1. thermal ALD of MoSi2 on Si-terminated hexagonal MoSi2(10-11) from Mo((CH3)3CN)2(N(CH3)2)2, then SiHCl3, then H2, doses: 10 Pa for 2 s then 100 Pa for 10 s then 100 Pa for 10 s, with 5 s purges: a mean-field microkinetic model on r²SCAN+rVV10//rev-vdW-DF2 (worse than guessing on published processes) (remark: this model missed its lab check; growth from the precursor alone may be false; the model has no sink for the precursor's carbon, so any that stays limits growth; some by-products' volatility is assumed; saturation is unsure, as dense layers rebuild the surface; no growth of MoSi2, with solid Si3N4 favoured; that may be false, as this functional puts deposition too far uphill) net Mo growth per cycle at 100 °C 0.00 atoms/nm², net Si growth per cycle at 100 °C 0.00 atoms/nm²
2. Mo deposition on a Mo(321) substrate by thermal ALD with sequential exposures to Mo(η6-ethylbenzene)2 and O2, doses: 10 Pa for 2 s then 100 Pa for 10 s, with 5 s purges, PhEt: ethylbenzene: a mean-field microkinetic model on r²SCAN+rVV10//rev-vdW-DF2 (worse than guessing on published processes) (remark: this model missed its lab check; the growth of metal is probably false, as such processes give oxides; every site acts as a step edge in the model; the precursor already loosens a ligand as it lands; the model has no sink for the precursor's carbon, so any that stays limits growth; saturation is unsure, as dense layers rebuild the surface; no growth of Mo, with solid MoO2 favoured; that may be false, as this functional puts deposition too far uphill; the lack of growth may be false, as a ligand can't leave in the model) net Mo growth per cycle at 100 °C 0.00 atoms/nm², net Mo growth per cycle at 200 °C 0.00 atoms/nm², net Mo growth per cycle at 300 °C 0.00 atoms/nm²